Computed values

Crystal, Space group, System, Theory, Remark, Result
Si(OH)(NH2)3 + H2O2 reaction yielding NH3 + Si(OH)(NH2)2(OOH) in water, -, "undissociated molecules at 1 mol/L in pure water, no explicit solvent", PBE0-D3(BJ)/SMD//B3LYP-D4, checked against only a few measurements, ΔG at 25 °C -29.0 kJ mol⁻¹
regular Si–Si bond with an extra N near the interface of SiO2 on Si0.5Ge0.5(001) strained to the silicon lattice, -, 1.6 Å into the Si0.5Ge0.5 from interface 1, r2SCAN, one site in one model; a metastable level in HSE06; its rebonding leaves an atom further out short of a bond; the same calculation in HSE06 missed its lab check, "trap energy E_T − E_V for the 0/-1 transition, with respect to the Si0.5Ge0.5 valence band 0.03 eV"
tetragonal ordered AlSb0.5As0.5, P-4m2, "Gd dopant on an Al site, an ordered alloy, with the pure elements as reservoirs", rev-vdW-DF2 with HSE06 band edges, the guest's 4f shell is frozen; not checked against measurements, defect formation energy at mid-gap 0.07 eV; ground-state defect charge for E_F − E_V = E_g/2 0.00 e
clean Co(0001) surface, -, "surface Co atom (bonded to 9 Co, and to C of the adsorbate; level with the adsorbate-free surface's top heavy atom; one of 2 alike) beside intact adsorbed C2H4, coverage 1.19 per nm²", r²SCAN ΔSCF on r²SCAN+rVV10 geometries, about the mean of a spin-split line, ΔE_B(Co 2p3/2) relative to the substrate line -0.08 eV; initial-state contribution to the substrate-referenced cobalt 2p3/2 binding-energy shift -0.16 eV; ΔBE_final(Co 2p3/2) vs. substrate peak 0.08 eV
clean Ir(111) surface, -, "C atom (in C10H9Co2O4; bonded to O and Co; one of 2 alike) of reacted dicobalt hexacarbonyl tert-butylacetylene (split into C10H9Co2O4 (on Ir), 2 × CO (on Ir) and H (on Ir)), coverage 0.63 per nm²", RPBE ΔSCF on r²SCAN+rVV10 geometries, not checked against measurements; other products may be lower, "core-level C 1s binding-energy shift (relative to C bonded to O and Co in gaseous CCTBA, a mean over 6 such atoms, after adding the adsorbate-free surface's work function) -1.95 eV"
anatase titanium(IV) oxide, I4_1/amd, "Mn dopant on a Ti site, charge -2, spin 5/2, about D2d symmetry, nucleus: Mn with 6 O at 2.05 to 2.19 Å, part of the defect and with the most spin", PBEsol on HSE06 geometries, not checked against measurements, C_Q(⁵⁵Mn) 10.4 MHz
α-cristobalite SiO2(101) with 2.4 OSiMe3 and 2.4 OH per nm², -, "etch step (*O)Si(CH3)3 + HF(g) + MeOH(g) → (*O)SiF(CH3)2 + CH3OH(g) + CH4(g) (HF replacing CH3, with MeOH as the proton's relay), 1.63 nm² cell", RPBE//r²SCAN+rVV10, r2SCAN+rVV10 missed its lab check on barriers, intrinsic barrier from the adsorbed state 2.23 eV; E_TS − E_separated reactants 1.93 eV; reverse activation energy from the adsorbed products 3.64 eV
Si, Fd-3m, "interstitial V at the 30° Shockley partial, Burgers vector 1/6⟨112⟩, line along ⟨110⟩, glide plane (111), core structure: glide set, with its core atoms paired along the line, one defect per 15.4 Å of line", r2SCAN, this method missed its lab check, "segregation energy to the dislocation for charge state +1, sign chosen so that positive means attraction 0.12 eV; segregation energy to the dislocation for charge state +2, sign chosen so that positive means attraction 0.16 eV; segregation energy to the dislocation for charge state 0, sign chosen so that positive means attraction 0.16 eV"
β-Si3N4(0001) with NH2 and NH coverages of 6.0 and 6.0 nm⁻², -, "band of the antisymmetric C-H stretch of CH2 bonded to two C (mixed with the antisymmetric C-H stretch of CH3 bonded to C; one mode per cell) at the reacting site after the step N-H* + Si(nPr)(OMe)3 → N-Si(nPr)(OMe)2* + MeOH, 1.5 nm² cell", PBEsol, such values missed their lab check in r2SCAN+rVV10; the product may have lower forms, ν̃_harm 2981 cm-1
Cl on O's site in amorphous In-Ga-Zn oxide (In:Ga:Zn = 10:1:1), -, "at an O site originally bonded to In at 2.01 Å, In at 2.12 Å, In at 2.14 Å, Fermi level at the conduction band minimum, against ½Cl2 and ½O2", HSE06, a learned potential made the glass; not checked against measurements; one site in one model; includes a lasting rearrangement of the glass, formation energy at charge +1 0.89 eV
amorphous gallium zinc oxide with an atomic Ga:Zn ratio of 2:1, -, "O atom (neighbours Ga at 1.84 Å (which has 5 O), Ga at 1.86 Å (4 O), Ga at 1.96 Å (3 O); 2.85 Å from the defect) at an O vacancy (charge 0; the missing O was bonded to 3 Ga; nearest metals Ga at 1.5 Å, Ga at 1.9 Å, Ga at 2.2 Å, Ga at 3.1 Å and Zn at 3.4 Å)", r²SCAN with half a core hole, such values missed their lab check; a learned potential made the glass; includes a lasting rearrangement of the glass, "ΔE_onset (O K-edge XAS, relative to the same atom without the defect) -0.72 eV; change in oxygen K-edge X-ray absorption centroid energy from that of the same atom without the defect -0.17 eV"
Ag_Si defect 5.0 Å beneath the Si/Ti-terminated (210) surface of TiSi, -, axes b < c < a, r²SCAN+rVV10 on rescaled rev-vdW-DF2 geometries, the same calculation in rev-vdW-DF2 missed its lab check on pure metals, reaction energy ΔE for host + Ag(s) → Ag-substituted host + Si(s) 2.61 eV